{"compound": "Co2PdPtNi2", "space_group": "P3m1", "system": "1 + 1 superlattice", "method": "PET-OMat-S (machine-learned potential)", "single-crystal elastic constant C44 [GPa]": 73.82}
{"compound": "Pb2MnSe2Te", "space_group": "No. 156", "method": "PET-OMat-S (machine-learned potential)", "single-crystal elastic constant C44 [GPa]": 25.88}
{"compound": "Cd2Zn2Se2TeS", "space_group": "No. 156", "system": "superlattice period 1 + 1", "method": "MACE-MPA-0+D3(BJ) (machine-learned potential)", "single-crystal elastic constant C44 [GPa]": 14.25, "Poisson's ratio (Hill)": 0.354, "polycrystalline P-wave velocity [km s⁻¹]": 3.714, "shear sound speed (polycrystalline) [km s⁻¹]": 1.768, "Debye temperature ΘD from the average sound velocity [K]": 199.1}
{"compound": "Mo2S2TeSe", "space_group": "No. 160", "system": "superlattice period 2 + 2", "method": "PET-OMat-S+D3(BJ) (machine-learned potential)", "single-crystal elastic constant C44 [GPa]": 20.34, "Poisson's ratio (Hill)": 0.243}
{"compound": "PbSiGe2", "space_group": "No. 156", "method": "PET-OMAD-S (machine-learned potential)", "single-crystal elastic constant C44 [GPa]": 22.05, "highest Γ-point phonon frequency of the simulation cell [cm-1]": 344.7}
{"compound": "PdPtBiSn", "space_group": "No. 187", "system": "superlattice period 2 + 2", "method": "PET-OMAD-S (machine-learned potential)", "single-crystal elastic constant C44 [GPa]": 42.26}
{"compound": "ordered W0.5Mo0.5Se2", "space_group": "No. 187", "method": "r2SCAN+rVV10", "single-crystal elastic constant C44 [GPa]": 15.91, "Poisson's ratio (Hill)": 0.211}
{"compound": "IrNiCu2", "space_group": "No. 156", "method": "PET-OMat-S (machine-learned potential)", "single-crystal elastic constant C44 [GPa]": 58.40, "highest Γ-point phonon frequency of the simulation cell [cm-1]": 258.2, "Poisson's ratio (Hill)": 0.323, "polycrystalline P-wave velocity [km s⁻¹]": 4.845, "shear sound speed (polycrystalline) [km s⁻¹]": 2.478, "Debye temperature ΘD from the average sound velocity [K]": 355.6}
{"compound": "Ni2SbAs", "space_group": "P-6m2", "method": "PET-OMat-S (machine-learned potential)", "single-crystal elastic constant C44 [GPa]": 40.80, "highest Γ-point phonon frequency of the simulation cell [cm-1]": 270.1}
{"compound": "Na2TaNbO6", "space_group": "R3", "method": "SevenNet-0 (machine-learned potential)", "single-crystal elastic constant C44 [GPa]": 40.49, "highest Γ-point phonon frequency of the simulation cell [cm-1]": 899.4, "Poisson's ratio (Hill)": 0.299, "polycrystalline P-wave velocity [km s⁻¹]": 5.679, "shear sound speed (polycrystalline) [km s⁻¹]": 3.038, "Debye temperature ΘD from the average sound velocity [K]": 436.6}
{"compound": "WGeSi", "space_group": "I4mm", "method": "MACE-MPA-0 (machine-learned potential)", "single-crystal elastic constant C44 [GPa]": 140.4, "highest Γ-point phonon frequency of the simulation cell [cm-1]": 302.0}
{"compound": "MgCdZn2Te4", "space_group": "No. 156", "system": "superlattice period 1 + 1", "method": "PET-OMAD-S (machine-learned potential)", "single-crystal elastic constant C44 [GPa]": 13.84}